Calculated properties

Compound & Case & Functional & Result \\
\hline
(2×1)-reconstructed Si(100) surface with each dimer atom capped by a single F & etch step (*Si)2(*SiF)SiF + HF(g) → (*Si)2SiF2 + *SiHF (HF breaking the Si-Si dimer bond; biaxially strained by +2%), lateral cell size: 1.23 nm² & r2SCAN+rVV10 & Si-F distance at the transition state (a bond that the reaction forms) 1.96 Å; Si-H distance at the transition state (a bond that the reaction forms) 2.12 Å; F-H distance at the transition state (a bond that the reaction breaks) 1.00 Å; Si-Si distance at the transition state (a bond that the reaction breaks) 3.00 Å; lower bound on the transition state's imaginary frequency 384 cm-1 \\
methyl-capped low-cristobalite SiO2(101) with 2.4 trimethylsiloxyl groups and 2.4 OH per nm² & etch step (*O)Si(CH3)3 + HF(g) + H2O(g) → *OH + H2O(g) + SiF(CH3)3(g) (HF breaking the last Si-O back bond, with H2O as the proton's relay), in-plane supercell area: 1.63 nm2 & r2SCAN+rVV10 & Si-F distance at the transition state (a bond that the reaction forms) 1.84 Å; O-H distance at the transition state (a bond that the reaction forms, shorter of two) 1.07 Å; O-H distance at the transition state (a bond that the reaction forms, longer of two) 1.69 Å; F-H distance at the transition state (a bond that the reaction breaks) 1.33 Å; O-H distance at the transition state (a bond that the reaction breaks) 1.01 Å; Si-O distance at the transition state (a bond that the reaction breaks) 1.89 Å \\